DFT results

r2SCAN+rVV10 gives OsAs2(010) (Pnnm) on top of Si3Ge(112) (P-4m2) [diamond structure (110)], lattice match 2 a work of separation per unit area of 2.57 J/m², a shortest distance across the interface of 2.38 angstrom and a potential step due to the interface dipole of -0.217 eV. r2SCAN+rVV10 gives P-3m1 NiTe2(0001) on P21/c ZrO2(110) (remark: this method failed a lab check: work of separation) a work of separation per unit area of 0.493 J/m².